[r2SCAN meta-GGA] HfPt5Si (space group No. 123): interband ε2 (3 eV) = 26, interband ε2 (5 eV) = 10
[r2SCAN meta-GGA] Ti6Ga5Al (space group No. 12): interband ε2 (3 eV) = 14, interband ε2 (5 eV) = 14